DFT results

- Y2Mn2Ga2B [C2/m]: r2SCAN average Mn nearest-neighbor distance 1.981 Å